Simulation summary

1. Ag4SiGeS6 (Cm), at 4 GPa: MS1 hole mass (harmonic mean over directions) 0.922 m_e